Calculated properties

- SrCa2YAu4 in R-3m: r2SCAN bare plasma frequency ω_pl 4.81 eV, RMS Fermi velocity 5.91 ×10⁵ m/s, ρλ 13.3 ×10⁻¹⁶ Ω m², smallest intraband plasma frequency 4.39 eV, largest principal plasma frequency 5.01 eV, product of bulk resistivity and mean free path (ρ_0λ) along the optimal axis 12.3 ×10⁻¹⁶ Ω m²
- Sc5PdAg4 in P4/mmm: r2SCAN DOS at E_F 0.66 per eV per atom
- LaZrSb2 in R-3m: r2SCAN+rVV10 calculated energy band gap 0.0 eV
- C11H15BO3 in P-1: r2SCAN+rVV10 V/N 9 Å^3/atom